Simulation summary

Crystal  Symmetry  Case  Theory  Result
tetragonal MgGa2SnAs4  I-42m, #121  vacant As site (Va_As)  r²SCAN+rVV10 with HSE06 band edges  number of unpaired electrons (q = +1) 0.00; number of unpaired electrons (q = 0) 1; number of unpaired electrons (q = -1) 0.00
monoclinic LaAg3P2S8  C2/c, #15  vacant S site (Va_S), site 8f at 0.13 0.05 0.02  DD-RSH-CAM  double donor level (2+/1+) above E_v 0.67 eV; double donor level (2+/1+) below E_c 2.99 eV; donor level (1+/0) above E_v 0.88 eV; donor level (1+/0) below E_c 2.78 eV
2H-aluminum nitride  -  Be-Mg pair (Be_Al–Mg_Al)  PBE0  donor level (1+/0) above E_v 0.41 eV; acceptor level (0/1-) above E_v 1.14 eV; double acceptor level (1-/2-) above E_v 2.02 eV
orthorhombic arsenic selenide (As2Se3)  Pnma, #62  (201) facet, outermost layer Se, subsurface As3Se3, from the bulk band edges  HSE06  ionization potential 5.6 eV